Computed values

According to SCAN+rVV10, ordered Ta0.25Nb0.75P2 in P1, #1 (remark: doubtful: it includes the strain energy of another functional's geometry) has an energy of mixing from NbP2 and TaP2 in the C2/m structure of -0.389 meV/atom. At the SCAN+rVV10 level, ordered Ta0.75Nb0.25P2 in P1, #1 (remark: doubtful: it includes the strain energy of another functional's geometry) shows an energy of mixing from NbP2 and TaP2 in the C2/m structure of -0.367 meV/atom.